DFT results

MgSiAs2 (P3m1, no. 156), (11-20) surface plane, 10.1 Å thick by PBEsol+D3(BJ) => ionization energy 4.71 eV
FeCo2Pt (Pmmm), (110) surface, 4.2 Å film by GGA-PBEsol => surface energy γ 2.12 J/m^2